DFT results

We ran HSE06 (partly with r²SCAN force constants) + T-matrix and Boltzmann transport on a Bi-for-Al substitution in 2H-AlN (+2 charge state, 1 × 10²⁰ defects per cm³, excluding phonon scattering by free carriers) (remark: the same calculation in r2SCAN missed its lab check on dopants that give free carriers; the defect's scattering is probably a little low; from a small supercell, whose images affect the defect strongly) and found that its 300 K lattice thermal conductivity k<sub>⊥c</sub> is 103 W/m·K and its κ<sub>ph</sub>(300 K) along c is 108 W/m·K.

When La on Si's site in 4H-SiC (P63mc) (4H polytype, quasi-cubic (k) Si site, charge -1, no free-carrier scattering, 1e20 defects/cm³, averaged over directions) is calculated with PBEsol (partly with r²SCAN force constants) + T-matrix and Boltzmann transport (remark: the same calculation in r2SCAN missed its lab check on dopants that give free carriers; the defect's scattering is probably a little low; from a small supercell, whose images affect the defect strongly), the lattice thermal conductivity at 300 K with defect scattering from force-constant changes only is 160 W/m·K.

When the point defect W<sub>C</sub> in cubic diamond (carbon) (charge q = 0, 2S = 2) is calculated with HSE06 (partly with r²SCAN force constants) + T-matrix and Boltzmann transport (remark: the same calculation in r2SCAN missed its lab check; leaves out scattering by the defect's spin or reorientation; rough, as it's largely extrapolated to long waves; from a small supercell, whose images affect the defect strongly), the κ<sub>ph</sub> (T = 300 K, n<sub>def</sub> = 1 × 10²¹ cm⁻³) is 83.2 W/m·K.

When the point defect Ge<sub>P</sub> in zinc-blende boron phosphide (1E20 defects/cc, defect charge -1, free-carrier scattering off) is calculated with HSE06 (partly with r²SCAN force constants) + T-matrix and Boltzmann transport (remark: the same calculation in r2SCAN missed its lab check on dopants that give free carriers), the lattice thermal conductivity at 300 K with a boundary scattering length of 20 nm is 28.4 W/m·K, the lattice thermal conductivity at 300 K with a boundary scattering length of 100 nm is 64.5 W/m·K and the lattice thermal conductivity at 300 K with a boundary scattering length of 1000 nm is 116 W/m·K.

We ran HSE06 (partly with r²SCAN force constants) + T-matrix and Boltzmann transport on the point defect W<sub>In</sub> in rhombohedral ZnInGaO<sub>4</sub> (indium gallium zinc oxide) (R3m) (ordered structure, charge state +3, phonon-carrier scattering neglected, defect concentration 1×10²⁰ cm⁻³, directionally averaged) (remark: the same calculation in r2SCAN missed its lab check on dopants that give free carriers; the defect's scattering is probably a little low; the change in the bonds probably reaches beyond the atoms calculated; the real, disordered material conducts heat much less well) and found that its lattice thermal conductivity at 300 K with a boundary scattering length of 20 nm is 4.42 W/m·K, its lattice thermal conductivity at 300 K with a boundary scattering length of 100 nm is 6.75 W/m·K and its lattice thermal conductivity at 300 K with a boundary scattering length of 1000 nm is 10.5 W/m·K.

When the point defect Ag<sub>Ga</sub> in α-gallium nitride (charge state -2, free-carrier scattering neglected, directionally averaged) is calculated with HSE06 (partly with r²SCAN force constants) + T-matrix and Boltzmann transport (remark: the same calculation in r2SCAN missed its lab check on dopants that give free carriers; the defect's scattering is probably a little low), the κ<sub>L</sub> at 300 K with 1 × 10¹⁷ defects/cm³ is 237 W/m·K, the k<sub>L</sub> (300 K, defect conc. 1e18 cm⁻³) is 228 W/m·K, the lattice heat conductivity for 1 × 10¹⁹ defects per cubic centimeter at 300 K is 187 W/m·K, the lattice thermal conductivity κ<sub>L</sub> (300 K, 1e20 defects/cm³) is 96.0 W/m·K and the κ<sub>ph</sub> (T = 300 K, n<sub>def</sub> = 1 × 10²¹ cm⁻³) is 35.1 W/m·K.

When the point defect Bi<sub>Si</sub> in diamond cubic silicon (Fd-3m) (1E20 defects/cc, defect charge +1, free-carrier scattering off) is calculated with PBEsol (partly with r²SCAN force constants) + T-matrix and Boltzmann transport (remark: the same calculation in r2SCAN missed its lab check on dopants that give free carriers; from a small supercell, whose images affect the defect strongly), the lattice thermal conductivity at 300 K with a boundary scattering length of 20 nm is 12.1 W/m·K, the lattice thermal conductivity at 300 K with a boundary scattering length of 100 nm is 22.5 W/m·K and the lattice thermal conductivity at 300 K with a boundary scattering length of 1000 nm is 32.1 W/m·K.

We ran r²SCAN + T-matrix and Boltzmann transport on the point defect Zr<sub>Si</sub> in β-silicon nitride (defect charge q = 0, n<sub>def</sub> = 1 × 10^20 cm^-3, orientation-averaged) (remark: this method missed its lab check; may not be converged in the phonon mesh; this method makes the pure crystal's conductivity far too high) and found that its lattice thermal conductivity at 300 K with a boundary scattering length of 20 nm is 16.7 W/m·K, its lattice thermal conductivity at 300 K with a boundary scattering length of 100 nm is 28.8 W/m·K and its lattice thermal conductivity at 300 K with a boundary scattering length of 1000 nm is 43.0 W/m·K.

We ran PBEsol (partly with r²SCAN force constants) + T-matrix and Boltzmann transport on the point defect C<sub>O</sub> in α-aluminum oxide (R-3c) (1E20 defects/cc, defect charge -2, free-carrier scattering off) (remark: the same calculation in r2SCAN missed its lab check on dopants that give free carriers; the defect's scattering is probably a little low; the change in the bonds probably reaches beyond the atoms calculated) and found that its 300 K lattice thermal conductivity k<sub>⊥c</sub> is 31.3 W/m·K and its κ<sub>ph</sub>(300 K) along c is 31.9 W/m·K.

When the point defect As<sub>B</sub> in cubic boron nitride (neutral, defect concentration 1 × 10²⁰ cm⁻³) is calculated with HSE06 (partly with r²SCAN force constants) + T-matrix and Boltzmann transport (remark: the same calculation in r2SCAN missed its lab check; from a small supercell, whose images affect the defect strongly), the lattice thermal conductivity κ<sub>L</sub> at 300 K in the mass-only approximation for defect scattering is 376 W/m·K and the lattice thermal conductivity at 300 K with defect scattering from force-constant changes only is 395 W/m·K.